Computed values

crystal & symmetry & system & functional & principal ¹⁷O hyperfine value (smallest in size) [MHz] & principal ¹⁷O hyperfine value (middle in size) [MHz] & principal ¹⁷O hyperfine value (largest in size) [MHz] & core-polarization part of the isotropic ¹⁷O hyperfine coupling [MHz] \\
\hline
monoclinic HfO2 & P21/c & Ta on Hf's site next to interstitial H, charge -1, spin 1/2, about C1 symmetry, nucleus: O with 2 Hf at 2.01 to 2.09 Å, 1 Ta at 2.09 Å and 1 H at 2.14 Å, 2.09 Å from the atom with the most spin & DFT-HSE06 & -5.46 & 5.97 & 7.99 & 1.53 \\